At the r2SCAN+rVV10 level, the band of the symmetric Si-O stretch of OH bonded to Si (mixed with the Si-O stretch of OH bonded to Si; motion of the slab's own bonds; one mode per cell) on amorphous SiO2 with 4.1 OH per nm² (1.5 nm² cell) (remark: not checked against measurements; one small patch, and a learned potential made the glass) shows an IR intensity per cell with the field normal to the surface of 31 km/mol.

According to r2SCAN+rVV10, the band of the Sn-H stretch of SnH bonded to three Si (one mode per cell) at the reacting site before the step Cl* + H* → HCl(g) (at neighbouring atoms of two dimers in one row (Si-Cl and Sn-H)) on Si(001)-2×1 without spectator adsorbates (lateral cell size 2.4 nm²) (remark: not checked against measurements; this method's intensities are noisy on Si and Ge, and weak ones by twofold or more) has an IR intensity per cell with the field normal to the surface of 32 km/mol.